Calculated properties

## Co20Al3B6 (Fm-3m)
DFT-PBEsol results
volume: 9.5 Å³ per atom

## SrCaHf2O6 (Pmc21, no. 26)
DFT-r2SCAN results
volume: 13.2 Å³ per atom